DFT results

| formula | system | functional | remark | log10 of the desorption rate constant in s⁻¹ (200 °C) | log10 of the desorption rate constant in s⁻¹ (300 °C) | log10 of the desorption rate constant in s⁻¹ (400 °C) |
|---|---|---|---|---|---|---|
| cyclic adsorbate cyclo[CH2CH2CH2CH2CH2] on a Ru(10-11) slab | - | detailed balance with unit sticking on optB88-vdW//rev-vdW-DF2 | the same calculation in rev-vdW-DF2 missed its lab check on binding energies | 8.0 | 9.3 | 10.2 |
| atomic I adsorbed on Si-terminated hexagonal MoSi2(10-11) | - | detailed balance with unit sticking on r2SCAN+rVV10//rev-vdW-DF2 | the same calculation in rev-vdW-DF2 missed its lab check on binding energies; the surface itself rearranges | -15.2 | -10.1 | -6.5 |
| MoH2Cp2 adsorbed on Mo(110) | - | detailed balance with unit sticking on RPBE//rev-vdW-DF2 | the same calculation in rev-vdW-DF2 missed its lab check on binding energies; some starts fell apart, so it may be short-lived | 8.3 | 10.0 | 11.2 |
| CH2CHNH2/NiSi(010) (Ni/Si-terminated, axis convention b < a < c) | - | detailed balance with unit sticking on RPBE//rev-vdW-DF2 | the same calculation in rev-vdW-DF2 missed its lab check on binding energies | 5.6 | 7.9 | 9.6 |
| Rh(cod)Cp adsorbed on Rh(111) | cod: 1,5-cyclooctadiene | detailed balance with unit sticking on optB88-vdW//rev-vdW-DF2 | the same calculation in rev-vdW-DF2 missed its lab check on binding energies | 2.0 | 4.8 | 6.6 |
| SiBr4 adsorbed on Si-terminated C49-TiSi2(021) (axes a < c < b) | - | detailed balance with unit sticking on optB88-vdW//rev-vdW-DF2 | the same calculation in rev-vdW-DF2 missed its lab check on binding energies | 11.2 | 12.1 | 12.6 |
| HCN surface species on a NbSi2(10-12) slab with silicon termination | - | detailed balance with unit sticking on rev-vdW-DF2 | this method missed its lab check on binding energies | -5.1 | -1.2 | 1.6 |
| cyclic adsorbate cyclo[CH2CH2CH2CHCH] on an Ir(111) slab | - | detailed balance with unit sticking on r2SCAN+rVV10//rev-vdW-DF2 | the same calculation in rev-vdW-DF2 missed its lab check on binding energies | -1.1 | 2.2 | 4.6 |
| SiH2Cl2* on Co/Si-terminated CoSi(100) | - | detailed balance with unit sticking on optB88-vdW//rev-vdW-DF2 | the same calculation in rev-vdW-DF2 missed its lab check on binding energies; some starts fell apart, so it may be short-lived | 0.4 | 3.2 | 5.2 |
| Al(CH3CH(CH2)CH3)I2 adsorbed on the aluminum-terminated (110) surface of γ-phase TiAl | - | detailed balance with unit sticking on RPBE//rev-vdW-DF2 | the same calculation in rev-vdW-DF2 missed its lab check on binding energies; some starts fell apart, so it may be short-lived | 9.9 | 11.3 | 12.3 |
| adsorbed Al(N(CH3)2)Cl2 on the mixed Al–Ni-terminated (110) facet of NiAl | - | detailed balance with unit sticking on r2SCAN+rVV10//rev-vdW-DF2 | the same calculation in rev-vdW-DF2 missed its lab check on binding energies | -6.1 | -2.0 | 1.0 |
| SiHI3 on Si-terminated RhSi(011) in the MnP structure, indexed with b < a < c | - | detailed balance with unit sticking on r2SCAN+rVV10//rev-vdW-DF2 | the same calculation in rev-vdW-DF2 missed its lab check on binding energies; some starts fell apart, so it may be short-lived | 7.9 | 9.4 | 10.5 |
| CH4* on Si-terminated TiSi(210) (cell axes b < c < a) | - | detailed balance with unit sticking on rev-vdW-DF2 | this method missed its lab check on binding energies | 12.0 | 12.2 | 12.4 |
| CH3OH adsorbate on IrSi(011) with Si termination, indexed with axes b < a < c | - | detailed balance with unit sticking on rev-vdW-DF2 | this method missed its lab check on binding energies | 6.7 | 8.3 | 9.4 |
| H2 surface species on a TaSi2(10-12) slab with silicon termination | - | detailed balance with unit sticking on rev-vdW-DF2 | this method missed its lab check on binding energies | 11.2 | 11.2 | 11.1 |
| Al/Sc-terminated Al3Sc(111) with adsorbed cyclo-C(CH2)CHCHCHCH | - | detailed balance with unit sticking on r2SCAN+rVV10//rev-vdW-DF2 | the same calculation in rev-vdW-DF2 missed its lab check on binding energies | -9.3 | -4.6 | -1.3 |
| SiH3Cl surface species on a CoSi2(111) slab with silicon termination | - | detailed balance with unit sticking on r2SCAN+rVV10//rev-vdW-DF2 | the same calculation in rev-vdW-DF2 missed its lab check on binding energies | 12.4 | 12.7 | 12.9 |
| SiCl2(CH3)2 adsorbed on Cu(111) | - | detailed balance with unit sticking on r2SCAN+rVV10//rev-vdW-DF2 | the same calculation in rev-vdW-DF2 missed its lab check on binding energies | 10.6 | 11.5 | 12.0 |
| SiH3CH3* on W(110) | - | detailed balance with unit sticking on optB88-vdW//rev-vdW-DF2 | the same calculation in rev-vdW-DF2 missed its lab check on binding energies | -11.2 | -6.4 | -3.0 |
| SiF2 surface species on a Mo3Si(110) slab with silicon termination | - | detailed balance with unit sticking on rev-vdW-DF2 | this method missed its lab check on binding energies | -3.2 | 0.3 | 2.6 |
| O3* on Ni(111) | - | detailed balance with unit sticking on optB88-vdW//rev-vdW-DF2 | the same calculation in rev-vdW-DF2 missed its lab check on binding energies; a stray imaginary mode, so a lower structure may lie near; some starts fell apart, so it may be short-lived | -16.0 | -10.4 | -6.5 |
| CO* on Al/Co-terminated CoAl(110) | - | detailed balance with unit sticking on r2SCAN+rVV10//rev-vdW-DF2 | the same calculation in rev-vdW-DF2 missed its lab check on binding energies; the slab's lower magnetic state isn't used | -10.3 | -5.8 | -2.6 |
| CH3NH2* on Al/Rh-terminated RhAl(110) | - | detailed balance with unit sticking on RPBE//rev-vdW-DF2 | the same calculation in rev-vdW-DF2 missed its lab check on binding energies | 12.2 | 12.9 | 13.3 |
| CH3C(CH2)CH3 adspecies on the Al termination of CuAl2(001) (theta phase) | - | detailed balance with unit sticking on optB88-vdW//rev-vdW-DF2 | the same calculation in rev-vdW-DF2 missed its lab check on binding energies | 6.8 | 8.6 | 9.9 |
| CH2NH adsorbed on Si-terminated tetragonal WSi2(112) | - | detailed balance with unit sticking on r2SCAN+rVV10//rev-vdW-DF2 | the same calculation in rev-vdW-DF2 missed its lab check on binding energies | -3.8 | -0.1 | 2.5 |